Calculated properties

Task: estimate the HSE06 result for the (Si_La + V_O) complex in hexagonal lanthana (charge 0, spin 1/2, on the O site with 4 La at a mean 2.39 Å, about Cs symmetry, nucleus: La with 6 O at 2.33 to 2.83 Å, 3.87 Å from the atom with the most spin) (remark: hardly checked against measurements for such a metal; this charge is never the stable one; the orbital term is left out, and may be large; the isotropic part lacks core polarization).
Answer: ¹³⁹La Fermi contact hyperfine coupling 198 MHz and anisotropic ¹³⁹La hyperfine coupling constant b (A∥ = a + 2b) 6.41 MHz